DFT results

compound  space group  case  functional  remark  work function [eV]
Zr$_{2}$Si(100) slab  I4/mmm, No. 139  5.8 Å film  DFT-HSE06  -  3.40
Sn$_{6}$AsTe$_{3}$S$_{2}$(010) slab  C2/m, No. 12  12.7 Å film  DFT-r2SCAN  -  4.64
Ru$_{2}$PtAg(11$\bar{2}$0) slab  R3m, No. 160  8.1 Å film  DFT-HSE06  -  4.56
ScTa$_{4}$Fe$_{5}$(101) slab  P4/mmm, No. 123  8.9 Å film  DFT-r2SCAN  doubtful  4.01
Mn$_{2}$FeCo  -  (11$\bar{2}$0)-oriented slab, about 7 Å thick  DFT (LDA)  doubtful  3.99
Nb3ReSe8  -  Ta substituting for Nb (site 3 of 3) in a sheet, 1 in 9  DFT-PBEsol  -  5.31
SrRhPdP$_{2}$(100) slab  I$\bar{4}$m2, No. 119  6.2 Å film  DFT-r2SCAN  -  3.67
V$_{5}$Al(100) slab  Cmmm, No. 65  6.4 Å film  DFT-PBEsol  -  5.01
Mg$_{2}$RhAu(110) slab  P4/mmm, No. 123  13.7 Å film  MS-B86bl  -  4.25
Y$_{2}$CoAl$_{4}$Ge$_{2}$  -  (001)-oriented slab, about 10 Å thick (on the ordered crystal's own axes), with Sc for the outermost Y  AM05  -  2.96
LiRuO$_{3}$(001) slab  P2$_{1}$/m, No. 11  7.1 Å film  r2SCAN+rVV10  -  5.92
ScAgGa(11$\bar{2}$0) slab  P6$_{3}$/mmc, No. 194  6.7 Å film  DFT-r2SCAN  -  4.39